orthorhombic Al4InAs4Sb (Imm2, No. 44), +2.4% uniaxial strain along [100] / DFT-LDA / distance from Al to its farthest first-shell neighbor 2.625 Å / average transverse strain -0.653 %
orthorhombic AlGa3P4 (Pmm2, No. 25), -1% uniaxial strain along [001] / DFT (PBE) / distance from Al to its farthest first-shell neighbor 2.377 Å / average transverse strain 0.304 %
monoclinic AlIn2PAs2 (Cm, No. 8), at 2 GPa / DFT (PBE) / distance from Al to its farthest first-shell neighbor 2.481 Å / volume change -3.144 %
monoclinic Al4Ni3 (C2/m, No. 12), -0.5% uniaxial strain along [010] / DFT (PBEsol) / distance from Al to its farthest first-shell neighbor 2.486 Å